gaseous OsBr4 (name: osmium tetrabromide) was studied in ωB97M-V//ωB97X-D3(BJ) (remark: a ground state's spin is unsure), where its Os 5d share of the orbital emptied by vertical ionization equals 58 %, its Br 4p share of the orbital emptied by vertical ionization equals 42 % and its root-mean-square radius of the orbital emptied by vertical ionization equals 1.9 Å. gaseous OsF2 (name: osmium difluoride) was studied in ωB97M-V//ωB97X-D3(BJ), where its Os 5d share of the orbital emptied by vertical ionization equals 100 % and its root-mean-square radius of the orbital emptied by vertical ionization equals 1.1 Å. gaseous OsO2F (name: fluorodioxoosmium) was studied in ωB97M-V//ωB97X-D3(BJ) (remark: spin-contaminated), where its Os 5d share of the orbital emptied by vertical ionization equals 61 %, its O 2p share of the orbital emptied by vertical ionization equals 26 %, its F 2p share of the orbital emptied by vertical ionization equals 10 % and its root-mean-square radius of the orbital emptied by vertical ionization equals 1.4 Å.